Computed values

Within RPBE//r2SCAN+rVV10, the reaction SiH3(g) + H* → SiH4(g) (abstraction by a radical) at a surface Ge atom on H-terminated Ge(111) (1.25 nm² cell) (remark: not checked against measurements) is found to have a reaction energy from separated reactants to separated products of -0.93 eV.

Within PBEsol on HSE06 geometries, the point defect N_O in anatase (titanium(IV) oxide) (charge +2, spin 1/2, about Cs symmetry, nucleus: O with 1 N at 1.37 Å and 2 Ti at 1.96 to 2.09 Å, 1.37 Å from the atom with the most spin) (remark: this charge is never the stable one) is found to have a ¹⁷O A_iso of -13.2 MHz, a ¹⁷O anisotropic hfi parameter (A∥ − a)/2 of -48.2 MHz, an eQV_zz/h at the ¹⁷O nucleus of -9.21 MHz and an integrated spin magnetization in the atom's Voronoi volume of 0.278 electrons.

Within PBE0-D3(BJ)//ωB97X-D3(BJ), the gas-phase dissociative electron attachment e⁻ + InH2(OH) → InH2 + OH⁻ (remark: not checked against measurements) is found to have a thermochemical reaction threshold ΔE(0 K) of 2.20 eV.

the electron-induced dipolar dissociation of gaseous HfCl3(NC4H8) into Cl⁻ and HfCl2(NC4H8)⁺ (ligand: pyrrolidino) was studied in PBE0-D3(BJ)//ωB97X-D3(BJ) (remark: not checked against measurements), where its thermochemical reaction threshold ΔE(0 K) equals 8.40 eV.

Within rev-vdW-DF2 on r2SCAN+rVV10 geometries, the reaction Si-CH3 + H2O → Si-OH + CH4 of one molecule with one Si-CH3 bond in porous low-k organosilicate glass (SiCOH) with two methyl groups per three Si atoms (simulated as Si27C18O45H54) (at one 1.84 Å bond picked as typical, with the attacked Si bonded to 3 O and 1 C, and the leaving C to 3 H and 1 Si at angles of 111°, 111° and 111° to the bond) (remark: the same calculation in r2SCAN+rVV10 missed its lab check on reaction energies; the glass is a bond-switching model) is found to have a reaction energy ΔE (from the isolated molecule and bare glass, byproduct released as gas, negative if favorable) of -1.03 eV.

Within ωB97X-D3(BJ), gaseous RhMe⁺ (doublet, cation of: methylrhodium) is found to have a Rh–C separation of 1.983 Å.

The Zn_Si–F_i pair in diamond cubic elemental silicon (charge +1, spin 1, about Cs symmetry, nucleus: Si with 3 Si at 2.32 to 2.34 Å and 1 Zn at 2.44 Å, with the most spin) was studied in PBEsol on HSE06 geometries (remark: the ground state is unsure; not fully relaxed; sensitive to the k-mesh), where its integrated spin magnetization in the atom's Voronoi volume equals 0.158 electrons.

The reaction C5H7O2* + H2O → Hacac + OH* at a full inhibitor layer of acetylacetone (enol) (bound by Hacac + OH* → C5H7O2* + H2O; 2.8 per nm²) on native oxide of Co metal (wurtzite CoO(0001) model, 5.7 bridging OH groups per nm²) (1.40 nm² cell, gas at 10 Pa) was studied in transition-state theory on HSE06-D3(BJ)//r2SCAN+rVV10 (remark: r2SCAN+rVV10 missed its lab check on layers' densities and losses; a higher saddle may lie on the way; a lower path may exist; includes a rearrangement of the surface; the saddle may be that of another motion), where its common logarithm of the net per-site reaction rate in s⁻¹ at 150 °C, competition from other reactions ignored equals -8.0, its common logarithm of the net per-site reaction rate in s⁻¹ at 250 °C, competition from other reactions ignored equals -6.2, its common logarithm of the net per-site reaction rate in s⁻¹ at 350 °C, competition from other reactions ignored equals -5.0 and its common logarithm of the net per-site reaction rate in s⁻¹ at 450 °C, competition from other reactions ignored equals -4.2.

Within rev-vdW-DF2//r2SCAN+rVV10, the reaction GaMe3 → GaMe2* + Me* (dissociative adsorption) on bare surface of amorphous InGaZnO4 (1.16 nm² cell) (remark: not checked against measurements; one patch of a glass that a learned potential made) is found to have a binding energy of the reactant to the surface (negative if bound) of -1.36 eV, a reaction energy relative to the separated reactants of -2.00 eV and a reaction energy (from the separated reactants to the product, at the best site found) of -2.51 eV.

Within HISS, an O vacancy with added 2 F near the interface of amorphous Al2O3 on bixbyite In2O3(001) (2.4 Å into the bixbyite In2O3 from interface 1) (remark: one site in one model; shallow levels aren't counted) is found to have a q (stable for all EF in the bixbyite In2O3 gap) of 0.00 e.

The point defect Ta_i in cubic BN (boron nitride) (space group F-43m) was studied in HSE06 (remark: a lower state may be missing; spin-orbit coupling matters here, and is left out; less sure for a partly filled d or f shell; an unsure finite-size correction; the host's gap may be too narrow; the guest may have taken a host atom's site; this method missed its lab check), where its (4+/5+) CTL above the VBM equals 0.57 eV and its (4+/5+) CTL below the CBM equals 5.22 eV.

Within ωB97M-V/SMD//B3LYP-D4, the H3PO4-assisted Si(OH)3-N(SiH3)2 + H2O reaction (aqueous Si–N cleavage, silicon nitride cluster model) (3 further explicit waters, etchant at 1 mol/L, associative path) (remark: this method missed its lab check) is found to have a free energy of the pre-reaction complex with respect to the isolated reactants at 25 °C of 15.3 kJ/mol, a Gibbs energy of activation Δ‡G for TS1 measured from the isolated reactants (formation of the Si-O bond, 25 °C) of 76.6 kJ/mol, a Gibbs energy change from the separated reactants to the first intermediate (adduct) at 25 °C of 52.7 kJ/mol, a ΔG of the second intermediate vs. separated reactants (adduct, 25 °C) of 43.1 kJ/mol and a product-complex free energy at 25 °C, referenced to the free reactants of -1.3 kJ/mol.

K on Ga's site in wurtzite GaN (space group P63mc) (net spin 1 μB at charge -1 and 0 μB at charge -2) was studied in HSE06 (remark: such energies were too low in their lab check), where its vertical emission energy for radiative electron capture at charge state -1 equals 0.93 eV, its vertical photoionisation energy for electron release from charge state -2 equals 2.24 eV, its vertical emission energy for radiative hole capture at charge state -2 equals 0.97 eV and its vertical optical transition energy for hole ionization at q = -1 equals 2.29 eV.

Within r2SCAN-D4//ωB97X-D3(BJ), gaseous Cu(thd) (name: (2,2,6,6-tetramethyl-3,5-heptanedionato)copper) (remark: not checked against measurements; the double hybrid and the other functionals disagree) is found to have a vertical IP of 7.23 eV and an adiabatic IP of 6.97 eV.

BH2N(C(CH3)(NCH3))(CH3) adsorbed on Co(0001) was studied in rev-vdW-DF2, where its carbon–carbon bond length in the adsorbate equals 1.50 Å.

Within r2SCAN ΔSCF, an O atom (neighbours Zn at 1.94 Å (which has 4 O), In at 2.04 Å (5 O), In at 2.11 Å (6 O); 2.64 Å from the defect) at interstitial H (charge -1; as H on metal; nearest metals Ga at 1.6 Å, Ga at 2.9 Å, Ga at 3.1 Å, In at 3.2 Å and In at 3.2 Å) in amorphous In-Ga-Zn oxide (In:Ga:Zn = 1:4:1) (remark: not checked against measurements; a learned potential made the glass; usually not the lowest form at this charge; includes a lasting rearrangement of the glass; without the cell's charged background, about 0.2 eV higher per unit of positive charge) is found to have an oxygen 1s core-level binding energy minus its mean value in the film without defects of -0.79 eV.